Computed values

When the (11-20) facet of As2 Ga1 In4 Sb3 (space group R3m) (slab thickness = 6.8 Å) is calculated with PET-OMat-S (machine-learned potential), the surface formation energy is 0.35 J/m2. We ran LDA on the (1 1 0) facet of Ta (space group Im-3m) (slab thickness = 13.9 Å) (remark: doubtful: it includes the strain energy of another functional's geometry) and found that its surface formation energy is 2.67 J/m2. Experiment gives Ta (bcc, Im-3m) a mean surface energy of 2.9 J/m² (best value, extrapolated to 0 K). When the (11-20) surface of O2-LiCoO2 (space group P63mc) (4.2 Å film) is calculated with PBE+U (remark: doubtful: it includes the strain energy of another functional's geometry), the surface formation energy is 2.58 J/m2. When the (110) surface of WGeSi (space group I4mm) (9.2 Å film) is calculated with PBEsol, the surface formation energy is 2.22 J/m2. We ran PET-OMAD-S (machine-learned potential) on the (010) surface of TiAl2N3 (space group Pmmn) (6.1 Å film) and found that its surface formation energy is 1.52 J/m2. When the (001) surface of CrB-type CaSi (space group Cmcm) (7.8 Å film) is calculated with PET-MAD-S 1.6 (machine-learned potential), the surface formation energy is 0.94 J/m2. We ran optB88-vdW on the (0 1 0) facet of Nb1 Ta1 (space group Cmmm) (slab thickness = 13.9 Å) (remark: doubtful: it includes the strain energy of another functional's geometry) and found that its surface formation energy is 2.42 J/m2. We ran PBEsol on the (11-20) facet of C3 In3 Sc1 (space group P-6m2) (slab thickness = 9.5 Å) and found that its surface formation energy is 0.35 J/m2. We ran LDA (VWN) on the (1 1 1) facet of Ga1 La3 (space group Pm-3m) (slab thickness = 5.7 Å) (remark: doubtful: it includes the strain energy of another functional's geometry) and found that its surface formation energy is 0.85 J/m2. When the (1 0 0) facet of orthorhombic PbCl2 (slab thickness = 11.3 Å) is calculated with WC (remark: doubtful: it includes the strain energy of another functional's geometry), the surface formation energy is 0.54 J/m2. When the (0 1 0) facet of Al2 Ba1 Si2 (space group Pnma) (slab thickness = 4.3 Å) is calculated with PET-OMAD-S (machine-learned potential), the surface formation energy is 0.82 J/m2. When the (1 1 0) facet of Ag1 Se1 (space group F-43m) (slab thickness = 12.4 Å) is calculated with PBEsol, the surface formation energy is 0.33 J/m2.